Simulation summary

Within r2SCAN meta-GGA, a substitutional magnesium impurity at the zirconium site in t-ZrO$_{2}$ (remark: this charge state isn't settled) is found to have a shortest Mg–O separation, defect charge +2 of 1.91 Å and a magnitude of the Mg displacement from its lattice site for defect charge +2 of 0.56 Å.
Mg on Sn's site in Zn2SnO4 (P4122) was studied in DD-RSH-CAM, where its shortest Mg–O separation, defect charge -2 equals 2.03 Å and its magnitude of the Mg displacement from its lattice site for defect charge -2 equals 0.03 Å.